{"formula": "V2Cr2OF6", "sg": "Fd-3m", "xc": "r²SCAN+U", "magnetisation [T]": 0.98}
{"formula": "PdCoBa2O6", "sg": "C2/m", "xc": "r²SCAN+U", "magnetisation [T]": 0.17, "spin polarisation at Fermi level [%]": -97}
{"formula": "Fe9HfLa2", "sg": "R-3m", "xc": "DFT (r2SCAN)", "magnetisation [T]": 1.25, "spin polarisation at Fermi level [%]": -46}
{"formula": "CrCaSiO5", "sg": "C2/c", "xc": "r²SCAN+U", "magnetisation [T]": 0.26}
{"formula": "Rh2RuNi8", "sg": "C2/m", "xc": "DFT (r2SCAN)", "magnetisation [T]": 0.86, "spin polarisation at Fermi level [%]": -47}
{"formula": "UKCsCl6", "sg": "P-31c", "xc": "r²SCAN+U", "magnetisation [T]": 0.064}
{"formula": "PtEuGe", "sg": "P213", "xc": "DFT (r2SCAN)", "magnetisation [T]": 1.16, "spin polarisation at Fermi level [%]": 63}
{"formula": "VP5O15", "sg": "Pc", "xc": "r²SCAN+rVV10", "magnetisation [T]": 0.088}
{"formula": "Ba2AuF6", "sg": "Cmce", "xc": "DFT (r2SCAN)", "magnetisation [T]": 0.076}
{"formula": "Sr(VO)2(PO4)2·4H2O", "sg": "Cc", "xc": "r²SCAN+U", "magnetisation [T]": 0.091}
{"formula": "V4PdSe8", "sg": "F-43m", "xc": "DFT (r2SCAN)", "magnetisation [T]": 0.29, "spin polarisation at Fermi level [%]": 27}
{"formula": "Re2EuO8", "sg": "P-3m1", "xc": "r²SCAN+rVV10", "magnetisation [T]": 0.47}
{"formula": "NpOF3", "sg": "C2/m", "xc": "r²SCAN+rVV10", "magnetisation [T]": 0.31}
{"formula": "Fe7Mg2O12", "sg": "C2/c", "xc": "r²SCAN+U", "magnetisation [T]": 0.21}
{"formula": "TaVI6", "sg": "P-31m", "xc": "r²SCAN+U+rVV10", "magnetisation [T]": 0.081}
{"formula": "AlCo5", "sg": "Cmmm", "xc": "DFT (r2SCAN)", "magnetisation [T]": 1.52, "spin polarisation at Fermi level [%]": -65}